DFT results

r²SCAN run on In-Ga-Zn oxide (amorphous, 1:1:2 metal atomic ratio), O atom (bonded to 2 In and 2 Zn; 3.01 Å from the defect) at an O vacancy (charge +2; the missing O was bonded to 2 In and 2 Zn; nearest metals Zn at 1.7 Å, In at 2.6 Å, Ga at 3.0 Å, Zn at 3.1 Å and Zn at 3.2 Å) (remark: not checked against measurements; a learned potential made the glass; includes a lasting rearrangement of the glass; without the cell's charged background, about 0.2 eV higher per unit of positive charge; with the core hole its sign may differ) finished: initial-state contribution to the O 1s binding energy shift from the average over O atoms in the defect-free film = 0.49 eV, defect-induced initial-state shift in the O 1s binding energy of the same atom = 0.24 eV
ωB97X-D3(BJ) run on reactant-side complex (gas-phase protolysis, Ga(CH3)3 + HCOOH → Ga(HCOO)(CH3)2 + CH4), singlet finished: interatomic distance R(Ga-C) for the bond cleaved during the reaction = 2.02 angstrom, Mayer bond order of the Ga–C bond broken in the reaction = 0.91, interatomic distance R(H-O) for the bond cleaved during the reaction = 0.99 angstrom, Mayer bond order of the H–O bond broken in the reaction = 0.90, separation of the gallium and oxygen atoms between which the reaction forms a bond = 2.20 angstrom, gallium-oxygen bond order from Mayer analysis for the bond that the reaction forms = 0.27
HSE06 ΔSCF on r2SCAN+rVV10 geometries run on Si-terminated (0001) surface of 4H-SiC with one hydrogen atom adsorbed on each terminal Si, surface Si atom (bonded to 3 C, and to F of the adsorbate; 0.1 Å below the adsorbate-free surface's top heavy atom) beside reacted XeF2 (split into Xe (with no bond to the surface), HF (with H from the slab, with no bond to the surface) and F (on Si)), coverage 1.02 per nm² (remark: its lab check passed, but had no case like this; other products may be lower) finished: Si 2p3/2 binding energy (referenced to the vacuum level of the adsorbate-free surface, calibrated to one measured line) = 106.46 eV, Si 2p3/2 core-level shift with respect to the substrate line = 0.82 eV
RPBE//rev-vdW-DF2 run on the reaction NbH3Cp2* → NbH3(Cp)* + (Cp)* on Si-terminated NbSi2(10-12) (remark: this method puts whole depositions too far uphill; the surface itself rearranges) finished: reaction energy at infinite separation of the adsorbed species = -1.00 eV
r²SCAN run on baddeleyite-type HfO2, molybdenum atom occupying a hafnium lattice site, net spin 2 μB at charge 0 and 3 μB at charge -1 (remark: the host also self-traps holes; such energies were too low in their lab check) finished: photon energy of vertical emission on hole capture at charge -1, if radiative = 2.06 eV
ωB97X-D3(BJ) run on gaseous Ga(acac)3⁻, doublet, anion of: tris(acetylacetonato)gallium finished: zero-point vibrational energy (ZPVE) = 9.179 eV
r2SCAN+rVV10 run on perovskite (SrHfO3)_8 containing 1 substitutional Mg at Sr positions, stress-free, space group Pm (remark: not checked against measurements) finished: maximum deviation of oxygen from its ideal crystallographic position = 0.75 angstrom
r2SCAN with semicore states run on amorphous Ga-Zn oxide (Ga:Zn = 1:5), O atom (bonded to 1 Ga and 3 Zn at 1.86 to 2.19 Å), defect-free, quenched sample 1 (remark: such values missed their lab check; a learned potential made the glass) finished: electric quadrupole coupling constant C_Q of the O-17 nucleus = -2.20 MHz